DFT results

## intermetallic HfZr3Al12 in Amm2
MACE-MPA-0 (machine-learned potential) results
excess enthalpy over a mechanical mixture of I4/mmm ZrAl3 and I4/mmm HfAl3: -0.020 meV atom⁻¹